Relaxed structures from a DFT study of Mg on Hf's site next to Mg on Hf's site in HfO2 (P21/c)

They can include metastable forms and reference structures, such as a clean host or a free molecule. Learned potentials proposed many of the starting structures, and made any amorphous part.

A periodic cell (Hf46Mg2O96, charge -2), relaxed in HSE06:
144
Lattice="-4.2463 10.3485 -5.2284 4.2463 10.3485 5.2284 11.134 -5.1742 -5.2284" pbc="T T T"
Mg 7.734 7.607 -9.065
O 6.265 6.47 -7.962
O 6.659 3.862 -7.771
O 6.658 9.164 -7.717
O 8.529 1.681 -7.062
O 3.431 6.866 -7.055
Hf 5.126 2.83 -6.761
Hf 5.233 7.899 -6.792
Hf -0.015 7.99 -6.75
Mg 7.265 5.211 -6.39
Hf 7.339 0.211 -6.309
Hf 2.224 5.409 -6.315
Hf 2.241 10.547 -6.317
Hf 7.324 10.582 -6.339
O 8.429 6.869 -6.122
O 9.014 -0.909 -6.008
O 3.903 4.286 -6.006
O 9.073 4.259 -5.987
O 3.939 9.448 -6.024
O -1.206 9.46 -6.017
O 9.074 9.538 -6.016
O 10.833 -3.887 -5.427
O 5.76 1.308 -5.35
O 5.762 11.699 -5.359
O 10.904 1.353 -5.347
O 0.635 6.507 -5.349
O 10.983 6.501 -5.341
O 0.651 11.678 -5.341
O 10.899 11.695 -5.334
O 5.77 6.516 -5.242
O 6.206 3.814 -5.1
O 1.12 9.019 -5.114
O 6.263 9.053 -5.121
O 8.375 6.42 -4.741
O 8.103 0.916 -4.445
O 2.95 6.066 -4.431
O -2.196 11.209 -4.401
O 2.969 11.246 -4.444
O 8.087 11.269 -4.442
Hf 9.858 4.926 -4.206
Hf 4.693 4.978 -4.159
Hf 4.662 10.131 -4.17
Hf 9.818 -0.24 -4.133
Hf -0.515 10.166 -4.143
Hf 9.779 10.156 -4.127
Hf 9.867 15.379 -4.099
Hf 6.891 2.379 -3.719
Hf 12.04 2.366 -3.699
Hf 12.047 7.536 -3.695
Hf 1.759 7.554 -3.694
Hf 6.844 7.593 -3.729
Hf 1.76 12.717 -3.693
Hf 6.916 12.742 -3.702
Hf 12.006 12.739 -3.691
O 8.606 -1.698 -3.403
O 3.481 3.487 -3.387
O 8.551 3.595 -3.382
O -1.633 8.617 -3.414
O 3.479 8.652 -3.394
O 8.564 8.719 -3.376
O 3.465 13.844 -3.395
O 8.581 13.872 -3.39
O -1.672 13.731 -3.265
O 10.464 6.426 -2.755
O 5.334 1.258 -2.737
O 10.443 1.304 -2.749
O 0.211 6.413 -2.735
O 5.321 6.443 -2.695
O 0.186 11.61 -2.706
O 5.334 11.603 -2.742
O 10.447 11.59 -2.722
O 5.337 16.788 -2.732
O 5.799 -1.255 -2.499
O 0.689 3.91 -2.514
O 5.793 3.927 -2.479
O 10.934 3.918 -2.511
O 0.677 9.091 -2.485
O 5.811 9.073 -2.513
O 10.918 9.074 -2.494
O 0.689 14.249 -2.456
O 5.793 14.276 -2.5
O 7.72 6.738 -2
O 2.537 1.695 -1.832
O 7.657 1.708 -1.839
O 12.772 1.721 -1.826
O 2.515 6.873 -1.801
O 12.771 6.875 -1.829
O 2.542 12.039 -1.838
O 7.658 12.04 -1.832
O 2.53 17.208 -1.834
Hf 9.361 7.957 -1.559
Hf -0.882 2.801 -1.51
Hf 4.228 2.8 -1.521
Hf 9.351 2.825 -1.538
Hf -0.921 7.993 -1.524
Hf 4.22 7.958 -1.514
Hf -0.898 13.177 -1.455
Hf 4.241 13.157 -1.533
Hf 1.306 5.364 -1.075
Hf 6.444 5.391 -1.081
Hf 11.606 5.387 -1.083
Hf 1.359 10.561 -1.099
Hf 6.469 10.565 -1.101
Hf 1.333 15.748 -1.075
Hf 1.327 0.246 -1.04
O 8.136 4.263 -0.753
O 13.289 4.28 -0.783
O 8.138 9.397 -0.775
O 3.063 9.467 -0.788
O 3.037 14.625 -0.787
O 3.017 4.251 -0.74
O 4.885 6.499 -0.098
O 10.013 6.499 -0.131
O 4.906 11.675 -0.134
O 5.343 3.846 0.147
O 0.198 3.872 0.063
O 10.477 3.857 0.108
O 0.283 9.032 0.133
O 5.373 9.013 0.114
O 10.48 9.01 0.116
O 0.22 14.193 0.13
O 5.361 14.19 0.108
O 0.243 19.37 0.11
O 7.241 6.118 0.745
O 2.062 6.019 0.824
O 12.336 6.064 0.79
O 2.124 11.239 0.793
O 7.222 11.237 0.77
O 2.08 16.401 0.789
Hf 8.919 4.968 1.083
Hf 3.816 10.136 1.095
Hf 8.919 10.119 1.085
Hf 3.792 15.307 1.087
Hf 3.716 4.868 1.156
Hf 5.998 7.539 1.534
Hf 11.169 7.546 1.532
Hf 6.034 12.725 1.522
O 2.621 8.642 1.815
O 7.713 8.657 1.84
O 2.603 13.831 1.829
O 4.441 6.405 2.508
O 4.471 11.617 2.472
O 4.924 9.091 2.737
Hf 3.35 7.997 3.716

A periodic cell (Hf46Mg2O96, charge -2), relaxed in DD-r2SCAN (22% exact exchange):
144
Lattice="-4.2408 10.328 -5.2028 4.2408 10.328 5.2028 11.0645 -5.164 -5.2028" pbc="T T T"
Mg 7.666 7.592 -9.018
O 6.212 6.453 -7.915
O 6.609 3.856 -7.733
O 6.612 9.142 -7.683
O 8.453 1.697 -7.01
O 3.382 6.869 -7.005
Hf 5.187 7.882 -6.756
Hf 5.084 2.822 -6.726
Hf -0.036 7.972 -6.714
Mg 7.214 5.204 -6.359
Hf 7.282 0.208 -6.277
Hf 2.192 5.396 -6.283
Hf 2.208 10.523 -6.285
Hf 7.268 10.556 -6.308
O 8.348 6.88 -6.066
O 8.966 -0.887 -5.996
O 3.877 4.294 -5.992
O 9.025 4.274 -5.98
O 3.912 9.444 -6.008
O -1.206 9.462 -6.002
O 9.025 9.535 -6.003
O 10.758 -3.875 -5.391
O 5.709 1.309 -5.318
O 10.827 1.352 -5.315
O 0.609 6.496 -5.316
O 10.904 6.49 -5.31
O 0.625 11.656 -5.308
O 5.711 11.677 -5.327
O 10.822 11.673 -5.301
O 5.715 6.506 -5.215
O 6.169 3.808 -5.078
O 1.104 8.999 -5.092
O 6.22 9.034 -5.098
O 8.299 6.379 -4.701
O 8.038 0.898 -4.407
O 2.909 6.035 -4.393
O -2.212 11.173 -4.362
O 2.927 11.206 -4.405
O 8.021 11.226 -4.404
Hf 9.8 4.918 -4.186
Hf 9.761 -0.237 -4.112
Hf 4.659 4.971 -4.137
Hf 4.628 10.114 -4.146
Hf 9.721 10.138 -4.107
Hf -0.525 10.15 -4.12
Hf 9.809 15.35 -4.075
Hf 6.843 2.377 -3.7
Hf 11.968 2.363 -3.68
Hf 1.737 7.542 -3.675
Hf 11.974 7.524 -3.676
Hf 6.798 7.579 -3.713
Hf 1.739 12.695 -3.674
Hf 6.87 12.718 -3.683
Hf 11.935 12.716 -3.672
O 8.565 -1.712 -3.402
O 3.465 3.461 -3.386
O 8.507 3.575 -3.378
O -1.62 8.578 -3.417
O 3.463 8.616 -3.391
O 8.525 8.681 -3.377
O 3.448 13.8 -3.391
O 8.543 13.825 -3.39
O -1.669 13.69 -3.259
O 5.292 1.253 -2.717
O 10.376 1.297 -2.729
O 0.194 6.399 -2.715
O 5.28 6.428 -2.676
O 10.398 6.409 -2.737
O 0.17 11.586 -2.686
O 5.292 11.579 -2.722
O 10.381 11.565 -2.703
O 5.294 16.754 -2.712
O 5.768 -1.252 -2.49
O 0.683 3.904 -2.505
O 5.762 3.92 -2.47
O 10.878 3.91 -2.503
O 0.672 9.076 -2.478
O 5.779 9.058 -2.502
O 10.862 9.058 -2.486
O 5.764 14.249 -2.491
O 0.68 14.221 -2.448
O 7.665 6.736 -1.973
O 2.506 1.709 -1.808
O 7.601 1.719 -1.813
O 12.69 1.736 -1.799
O 2.483 6.877 -1.774
O 12.688 6.882 -1.801
O 2.51 12.034 -1.81
O 7.603 12.032 -1.806
O 2.495 17.193 -1.804
Hf -0.882 2.792 -1.5
Hf 4.204 2.79 -1.512
Hf 9.301 2.816 -1.527
Hf 4.195 7.939 -1.504
Hf 9.311 7.937 -1.55
Hf -0.919 7.974 -1.518
Hf 4.217 13.128 -1.523
Hf -0.901 13.145 -1.45
Hf 1.294 5.35 -1.069
Hf 6.404 5.376 -1.072
Hf 11.545 5.373 -1.077
Hf 1.346 10.537 -1.093
Hf 6.431 10.54 -1.094
Hf 1.319 15.712 -1.067
Hf 1.313 0.244 -1.034
O 8.103 4.268 -0.759
O 13.235 4.29 -0.796
O 8.106 9.393 -0.785
O 3.059 9.468 -0.8
O 3.031 14.615 -0.799
O 3.011 4.259 -0.75
O 4.849 6.485 -0.089
O 9.957 6.488 -0.124
O 4.873 11.653 -0.126
O 5.322 3.835 0.144
O 10.432 3.847 0.104
O 0.202 3.86 0.061
O 0.287 9.01 0.127
O 5.351 8.991 0.111
O 10.434 8.991 0.112
O 0.224 14.162 0.125
O 5.34 14.16 0.104
O 0.246 19.33 0.107
O 2.038 5.989 0.837
O 12.266 6.033 0.804
O 7.193 6.089 0.76
O 2.098 11.195 0.809
O 7.175 11.197 0.783
O 2.055 16.346 0.805
Hf 8.88 4.96 1.08
Hf 3.801 10.118 1.092
Hf 8.879 10.101 1.082
Hf 3.777 15.279 1.084
Hf 3.701 4.861 1.152
Hf 5.969 7.527 1.53
Hf 11.117 7.534 1.525
Hf 6.006 12.702 1.515
O 2.627 8.603 1.789
O 7.691 8.622 1.819
O 2.609 13.782 1.803
O 4.418 6.389 2.503
O 4.448 11.592 2.467
O 4.912 9.076 2.722
Hf 3.345 7.977 3.7

A periodic cell (Hf46Mg2O96, charge -2), relaxed in r2SCAN:
144
Lattice="-4.2421 10.3633 -5.2226 4.2421 10.3633 5.2226 11.0983 -5.1817 -5.2226" pbc="T T T"
Mg 7.694 7.614 -9.049
O 6.236 6.474 -7.945
O 6.64 3.869 -7.76
O 6.646 9.172 -7.712
O 8.485 1.704 -7.034
O 3.401 6.895 -7.029
Hf 5.107 2.836 -6.75
Hf 5.212 7.912 -6.779
Hf -0.022 8.004 -6.738
Mg 7.238 5.225 -6.378
Hf 7.307 0.214 -6.304
Hf 2.205 5.419 -6.309
Hf 2.222 10.563 -6.311
Hf 7.293 10.597 -6.334
O 8.372 6.913 -6.094
O 8.994 -0.889 -6.022
O 3.895 4.31 -6.018
O 9.056 4.289 -6.005
O -1.2 9.495 -6.028
O 3.93 9.478 -6.035
O 9.055 9.571 -6.03
O 10.789 -3.886 -5.411
O 5.726 1.315 -5.341
O 10.857 1.357 -5.337
O 0.615 6.519 -5.339
O 10.935 6.512 -5.332
O 0.632 11.697 -5.331
O 5.73 11.718 -5.349
O 10.853 11.715 -5.324
O 5.73 6.529 -5.238
O 6.195 3.822 -5.096
O 1.119 9.029 -5.11
O 6.246 9.066 -5.117
O 8.324 6.392 -4.705
O 8.064 0.901 -4.422
O 2.923 6.055 -4.407
O -2.209 11.211 -4.377
O 2.942 11.243 -4.419
O 8.047 11.264 -4.418
Hf 9.834 4.927 -4.2
Hf 4.677 4.983 -4.15
Hf 4.645 10.143 -4.161
Hf 9.79 -0.242 -4.127
Hf -0.519 10.181 -4.135
Hf 9.751 10.168 -4.121
Hf 9.839 15.398 -4.089
Hf 6.862 2.38 -3.715
Hf 12.001 2.365 -3.695
Hf 12.007 7.544 -3.691
Hf 1.745 7.563 -3.692
Hf 6.816 7.602 -3.729
Hf 1.746 12.733 -3.689
Hf 6.889 12.757 -3.699
Hf 11.966 12.755 -3.688
O 8.589 -1.719 -3.419
O 3.477 3.472 -3.401
O 8.532 3.585 -3.395
O -1.62 8.607 -3.432
O 3.475 8.644 -3.408
O 8.549 8.71 -3.394
O 3.461 13.845 -3.408
O 8.566 13.872 -3.406
O -1.669 13.735 -3.27
O 5.306 1.256 -2.73
O 10.401 1.299 -2.742
O 0.196 6.419 -2.728
O 5.292 6.449 -2.69
O 10.424 6.429 -2.749
O 0.172 11.625 -2.699
O 5.305 11.617 -2.735
O 10.405 11.603 -2.715
O 5.307 16.81 -2.724
O 5.789 -1.256 -2.498
O 0.692 3.917 -2.512
O 5.782 3.934 -2.477
O 10.912 3.923 -2.509
O 0.681 9.107 -2.485
O 5.8 9.089 -2.51
O 10.895 9.089 -2.493
O 0.691 14.27 -2.454
O 5.784 14.299 -2.498
O 7.686 6.763 -1.978
O 2.515 1.715 -1.811
O 7.623 1.726 -1.818
O 12.723 1.743 -1.803
O 2.494 6.9 -1.778
O 12.721 6.906 -1.805
O 2.52 12.076 -1.814
O 7.624 12.074 -1.811
O 2.506 17.254 -1.808
Hf 9.337 7.971 -1.555
Hf -0.879 2.806 -1.504
Hf 4.217 2.805 -1.516
Hf 9.327 2.83 -1.531
Hf -0.917 8.007 -1.523
Hf 4.208 7.971 -1.508
Hf 4.231 13.178 -1.527
Hf -0.897 13.195 -1.45
Hf 1.296 5.373 -1.075
Hf 6.419 5.4 -1.079
Hf 11.57 5.396 -1.083
Hf 1.35 10.578 -1.1
Hf 6.445 10.582 -1.1
Hf 1.323 15.771 -1.074
Hf 1.317 0.249 -1.039
O 3.017 4.273 -0.754
O 8.123 4.285 -0.767
O 13.265 4.306 -0.803
O 8.125 9.427 -0.792
O 3.066 9.501 -0.807
O 3.039 14.667 -0.805
O 4.859 6.508 -0.093
O 9.977 6.512 -0.127
O 4.881 11.693 -0.129
O 5.337 3.848 0.147
O 0.205 3.874 0.065
O 10.459 3.86 0.107
O 0.293 9.039 0.13
O 5.367 9.021 0.113
O 10.462 9.021 0.114
O 0.228 14.21 0.129
O 5.356 14.208 0.107
O 0.25 19.396 0.11
O 2.043 6.008 0.844
O 7.209 6.108 0.766
O 12.294 6.053 0.81
O 2.104 11.232 0.816
O 7.192 11.235 0.788
O 2.06 16.401 0.811
Hf 8.9 4.972 1.086
Hf 3.81 10.148 1.098
Hf 8.899 10.131 1.087
Hf 3.786 15.326 1.089
Hf 3.709 4.871 1.159
Hf 5.978 7.547 1.533
Hf 11.137 7.555 1.528
Hf 6.016 12.74 1.519
O 2.63 8.631 1.793
O 7.705 8.651 1.822
O 2.611 13.827 1.807
O 4.422 6.41 2.509
O 4.451 11.63 2.476
O 4.923 9.108 2.735
Hf 3.348 8.01 3.715
